Simulation summary

Within DD-r²SCAN, Cr on B's site in BN (F-43m) (net spin 4 μB at charge -1 and 5 μB at charge -2) (remark: such values missed their lab check) is found to have a vertical emission energy for recombination of a conduction band electron with the defect in charge state -1 of 0.06 eV, a vertical optical ionization energy, electron to the conduction band, initial charge state -2 of 0.95 eV, an Eem^vert (h⁺ capture, initial q = -2) of 5.73 eV and a vertical hole photoionization energy of the defect in charge state -1 of 6.62 eV.
Within HSE06, a complex of a silicon-for-aluminum substitution and a hydrogen interstitial defect in corundum (Al2O3) (total spin moment of 1 μB in the +1 charge state and 0 μB in the 0 charge state, with a metastable structure in the 0 charge state) (remark: one charge is never the lowest (negative U); such energies were too low in their lab check) is found to have a vertical emission energy for recombination of a conduction band electron with the defect in charge state +1 of 1.24 eV, a vertical optical ionization energy, electron to the conduction band, initial charge state 0 of 6.06 eV, an Eem^vert (h⁺ capture, initial q = 0) of 2.05 eV and a vertical hole photoionization energy of the defect in charge state +1 of 6.87 eV.
Within HISS, Li on Ga's site next to Mg on Ga's site in wurtzite GaN (P63mc) (net spin 2 μB at charge +1 and 1 μB at charge 0) (remark: the same atoms are lower as another defect; such values missed their lab check) is found to have a vertical emission energy for recombination of a conduction band electron with the defect in charge state +1 of 1.96 eV and a vertical hole photoionization energy of the defect in charge state +1 of 2.10 eV.
C on O's site in HfZrO4 (Pc) (on the O site with 2 Hf + 2 Zr neighbours at a mean 2.19 Å, net spin 0 μB at charge +2 and 1 μB at charge +1, in a metastable form at charge +2) was studied in HISS (remark: one charge is never the lowest (negative U); the host also self-traps holes; such values missed their lab check), where its Eem^vert (h⁺ capture, initial q = +1) equals 1.81 eV and its vertical hole photoionization energy of the defect in charge state +2 equals 4.78 eV.